DFT results

a-Al2O3 (7.2 F/nm²), surface Al atom (bonded to F and 4 O, and to F of the adsorbate; 3.5 Å below the adsorbate-free surface's top heavy atom) beside reacted NF3 (split into NO (with O from the slab, with no bond to the surface) and 3 × F (on Al)), θ = 0.90 nm⁻² by HSE06 ΔSCF on r²SCAN+rVV10 geometries (remark: its lab check passed, but had no case like this; one small patch, and a learned potential made the glass; the surface is metastable, as it has a lower form; other products may be lower) → aluminum 2p3/2 core-electron binding energy shift (ΔCEBE) from the same level in the substrate 0.47 eV
clean (110) surface of RuAl, Al atom (bonded to O and 2 C, and to 2 Ru of the surface) of intact adsorbed AlMe2(OiPr), θ = 1.00 nm⁻² by r²SCAN ΔSCF on r²SCAN+rVV10 geometries (remark: its lab check passed, but had no case like this; at best metastable, as a reacted form is lower) → aluminum 2p3/2 core-electron binding energy shift (ΔCEBE) from the same level in the substrate 1.10 eV, Al 2p3/2 initial-state shift vs. the substrate line 0.65 eV, final-state contribution to the Al 2p3/2 core-level shift relative to the substrate peak 0.45 eV